DFT results

Within DFT-r2SCAN, Zr3Al2O (P4132) is found to have an EFG tensor eigenvalue Vzz for Zr of -7.50 ×10²¹ V/m², an asymmetry parameter of the electric field gradient at Zr of 0.70, a magnitude of the Zr quadrupole coupling constant of 31.9 MHz, a Zr NQR frequency ν_NQR (highest line) of 8.86 MHz, an EFG tensor eigenvalue Vzz for Al of -1.69 ×10²¹ V/m² and an asymmetry parameter of the electric field gradient at Al of 0.00.
Cu2SF (Imma) was studied in DFT-r2SCAN, where its plasma energy equals 3.37 eV, its RMS Fermi velocity equals 3.65 ×10⁵ m/s, its product of resistivity and mean free path equals 16.8 ×10⁻¹⁶ Ω m², its minimum plasma frequency equals 1.50 eV, its largest principal plasma frequency equals 4.00 eV and its product of resistivity and electron mean free path along the most favourable axis equals 11.9 ×10⁻¹⁶ Ω m².
Ca2Pt12Ge7 (P-3) was studied in DFT-r2SCAN, where its worst-axis ρ0λ equals 30.5 ×10⁻¹⁶ Ω m².
Within DFT-r2SCAN, Ba3Zn2Si2 (C2/m) is found to have a spectral reflectance R(λ) at 450 nm of 39 %, a spectral reflectance R(λ) at 550 nm of 44 %, a spectral reflectance R(λ) at 633 nm of 43 % and a spectral reflectance R(λ) at 650 nm of 43 %.
Ca3LaAg2 (Pmc21) was studied in DFT-r2SCAN, where its EFG tensor eigenvalue Vzz for La equals 3.77 ×10²¹ V/m², its asymmetry parameter of the electric field gradient at La equals 0.26, its magnitude of the La quadrupole coupling constant equals 18.8 MHz and its La NQR frequency ν_NQR (highest line) equals 3.99 MHz.
Y3Mg3PdGe2 (P-62m) was studied in DFT-r2SCAN, where its reflection dip wavelength λ_dip equals 520 nm and its dip reflectance equals 47 %.
YCo4Al8 (I4/mmm) was studied in DFT-r2SCAN, where its CIELAB lightness L* equals 73, its CIE a* equals 3, its yellowness (b*) equals -3 and its metric chroma C*ab equals 5.
BaIrIn3 (Pnma) was studied in DFT-r2SCAN, where its N(EF) including spin-orbit coupling equals 0.54 per eV per atom.
Within r2SCAN+rVV10, Sr8PtBi5 (I-4) is found to have a number of electrons in occupied 5d states per Pt atom of 9.6, an occupied Pt 5d band centre relative to EF of -1.84 eV, a number of electrons in occupied 6s states per Bi atom of 1.8, an occupied Bi 6s band centre relative to EF of -9.72 eV, a number of electrons in occupied 6p states per Bi atom of 4.8 and an occupied Bi 6p band centre relative to EF of -1.09 eV.
Within DFT-r2SCAN, Zn5Ga3 (Cmmm) is found to have a CIELAB lightness L* of 94, a CIE a* of -1, a yellowness (b*) of -2 and a metric chroma C*ab of 3.
Within r2SCAN+rVV10, AgTeS2 (Pmn21) (remark: metallic, and in good metals electrons carry most of the heat) is found to have a B/G of 2.26, a longitudinal sound velocity of 3.20 km s⁻¹, a transverse acoustic velocity of 1.69 km s⁻¹, an average elastic wave velocity vm of 1.89 km s⁻¹, a Debye temperature (ΘD) of 195 K and a minimal lattice thermal conductivity (k_min) of 0.44 W/(m K).
Cs4VCl6 (P4/mnc) was studied in r2SCAN+U+rVV10, where its magnetic polarization J equals 0.090 T.